Calculated properties

intermediate species in the vapor-phase ligand exchange of IrF₆ with In(CH₃)₃ producing Ir(CH₃)F₅ and In(CH₃)₂F, S = 3/2, reacting bonds limited to Ir-F (old) and In-F (new); ωB97X-D3(BJ); separation of the indium and fluorine atoms between which the reaction forms a bond 2.26 Å; indium-fluorine bond order from Mayer analysis for the bond that the reaction forms 0.26